NH3 adsorbed on GaN(0001), with NH2 on three in four of the top Ga atoms and NH3 on the rest, coverage 0.95 per nm², intact by r2SCAN+rVV10 (remark: the slab has an unscreened polarization field) → deformation energy of the surface 0.04 eV, deformation energy of the adsorbate 0.00 eV, interaction energy of the deformed adsorbate and surface -0.33 eV, nonlocal dispersion term of the adsorption energy -0.09 eV, zero-point energy change on adsorption 0.04 eV, highest harmonic wavenumber of the adsorbate 3584 cm-1
Ru(EtCp)2 adsorbed on bare Cu(111), coverage 0.67 per nm², intact by r2SCAN+rVV10 → deformation energy of the surface 0.01 eV, deformation energy of the adsorbate 0.03 eV, interaction energy of the deformed adsorbate and surface -1.11 eV, nonlocal dispersion term of the adsorption energy -0.71 eV
Si(OEt)4 adsorbed on bare β-Ga2O3(010), coverage 0.73 per nm², intact by r2SCAN+rVV10 (remark: the surface is metastable, as it has a lower form; a bond of the surface opens) → deformation energy of the surface 2.49 eV, deformation energy of the adsorbate 5.73 eV, interaction energy of the deformed adsorbate and surface -11.88 eV, nonlocal dispersion term of the adsorption energy -0.88 eV
BiCl3 adsorbed on hydroxylated α-cristobalite SiO2(101) with 4.9 single Si–OH groups per nm², coverage 0.61 per nm², intact by r2SCAN+rVV10 → deformation energy of the surface 0.33 eV, deformation energy of the adsorbate 0.10 eV, interaction energy of the deformed adsorbate and surface -1.42 eV, nonlocal dispersion term of the adsorption energy -0.30 eV, zero-point energy change on adsorption 0.01 eV, highest harmonic wavenumber of the adsorbate 323 cm-1
Cr(CO)6 adsorbed on bare C54-TiSi2(001), coverage 0.64 per nm², intact by r2SCAN+rVV10 (remark: the thin slab distorts; the surface is metastable, as it has a lower form) → deformation energy of the surface 0.66 eV, deformation energy of the adsorbate 6.59 eV, interaction energy of the deformed adsorbate and surface -10.06 eV, nonlocal dispersion term of the adsorption energy -0.73 eV
(benzene)(1,3-cyclohexadiene)ruthenium adsorbed on TiN(111), with a full layer of O in the places of the next N, coverage 1.08 per nm², intact by r2SCAN+rVV10 (remark: an idealized termination; a bond of the surface opens) → deformation energy of the surface 1.62 eV, deformation energy of the adsorbate 0.41 eV, interaction energy of the deformed adsorbate and surface -2.84 eV, nonlocal dispersion term of the adsorption energy -0.55 eV
Pt(MeCp)Me3 adsorbed on bare MgO(100), coverage 0.71 per nm², intact by r2SCAN+rVV10 → deformation energy of the surface 0.02 eV, deformation energy of the adsorbate 0.04 eV, interaction energy of the deformed adsorbate and surface -0.78 eV, nonlocal dispersion term of the adsorption energy -0.46 eV
adsorbed C2F4 on hydroxylated alpha-Al2O3(0001), 15.3 bridging OH/nm², coverage 0.73 per nm², intact by r2SCAN+rVV10 → deformation energy of the surface 0.02 eV, deformation energy of the adsorbate 0.00 eV, interaction energy of the deformed adsorbate and surface -0.50 eV, nonlocal dispersion term of the adsorption energy -0.25 eV, zero-point energy change on adsorption 0.02 eV, highest harmonic wavenumber of the adsorbate 1913 cm-1
O2 adsorbate on dimerized Si0.5Ge0.5(100), 2×1 reconstruction, every dimer atom carrying exactly one Cl, coverage 0.82 per nm², intact by r2SCAN+rVV10 (remark: one random arrangement of the alloy; at best metastable, as a reacted form is lower in r2SCAN+rVV10; a bond of the surface opens) → deformation energy of the surface 3.34 eV, deformation energy of the adsorbate 1.89 eV, interaction energy of the deformed adsorbate and surface -6.00 eV, nonlocal dispersion term of the adsorption energy -0.24 eV, zero-point energy change on adsorption 0.06 eV, highest harmonic wavenumber of the adsorbate 812 cm-1
aniline adsorbed on bare monoclinic WO3(001), coverage 0.92 per nm², intact by r2SCAN+rVV10 → deformation energy of the surface 0.28 eV, deformation energy of the adsorbate 0.08 eV, interaction energy of the deformed adsorbate and surface -1.93 eV, nonlocal dispersion term of the adsorption energy -0.46 eV
SiH3(NiPr2) on a clean germanium (100) surface, p(2×2) reconstruction with asymmetric (buckled) dimers, coverage 0.78 per nm², intact by r2SCAN+rVV10 → deformation energy of the surface 0.05 eV, deformation energy of the adsorbate 0.17 eV, interaction energy of the deformed adsorbate and surface -1.20 eV, nonlocal dispersion term of the adsorption energy -0.43 eV
HfCp2Me2 adsorbed on Co(0001), with a full layer of H in fcc hollows, coverage 1.19 per nm², intact by r2SCAN+rVV10 → deformation energy of the surface 0.00 eV, deformation energy of the adsorbate 0.00 eV, interaction energy of the deformed adsorbate and surface -0.66 eV, nonlocal dispersion term of the adsorption energy -0.59 eV
Cl2 on defective single-layer MoS2 (unsupported), with 1 in 16 S sites of the top S layer vacant, coverage 0.72 per nm², intact by r2SCAN+rVV10 (remark: at best metastable, as a reacted form is lower in r2SCAN+rVV10) → deformation energy of the surface 0.00 eV, deformation energy of the adsorbate 0.02 eV, interaction energy of the deformed adsorbate and surface -0.28 eV, nonlocal dispersion term of the adsorption energy -0.13 eV, zero-point energy change on adsorption 0.01 eV, highest harmonic wavenumber of the adsorbate 456 cm-1
Br on Cl-saturated Si(100)-2×1 (one Cl per dimer atom), coverage 0.85 per nm² by r2SCAN+rVV10 (remark: a bond of the surface opens) → deformation energy of the surface 2.13 eV, interaction energy of the deformed adsorbate and surface -3.14 eV, nonlocal dispersion term of the adsorption energy -0.24 eV, zero-point energy change on adsorption 0.02 eV, highest harmonic wavenumber of the adsorbate 437 cm-1
enol form of acetylacetone adsorbed on the clean InP(110) surface, coverage 0.68 per nm², intact by r2SCAN+rVV10 → deformation energy of the surface 0.07 eV, deformation energy of the adsorbate 0.04 eV, interaction energy of the deformed adsorbate and surface -1.24 eV, nonlocal dispersion term of the adsorption energy -0.37 eV
Cl adatom on hydroxylated monoclinic ZrO2(-111) with 4.5 bridging OH per nm², coverage 0.75 per nm² by r2SCAN+rVV10 → deformation energy of the surface 1.91 eV, interaction energy of the deformed adsorbate and surface -3.50 eV, nonlocal dispersion term of the adsorption energy -0.16 eV, zero-point energy change on adsorption 0.03 eV, highest harmonic wavenumber of the adsorbate 261 cm-1